Cu3Al in P4/mmm by r²SCAN (remark: metallic, and in good metals electrons carry most of the heat) -> electronic thermal conductivity LσT at 300 K (Wiedemann–Franz) 180 W m-1 K-1, ratio of bulk to shear moduli (K/G) 3.42, longitudinal wave velocity 5.31 km s⁻¹, shear wave velocity 2.43 km s⁻¹, vm 2.74 km s⁻¹, ΘD 356 K, amorphous limit of the lattice thermal conductivity 1.1 W m-1 K-1
Zr4InAlC2 in P-6m2 by r²SCAN (remark: metallic, and in good metals electrons carry most of the heat) -> electronic thermal conductivity LσT at 300 K (Wiedemann–Franz) 38 W m-1 K-1, ratio of bulk to shear moduli (K/G) 1.38, longitudinal wave velocity 6.42 km s⁻¹, shear wave velocity 3.90 km s⁻¹, vm 4.30 km s⁻¹, ΘD 490 K, amorphous limit of the lattice thermal conductivity 1.2 W m-1 K-1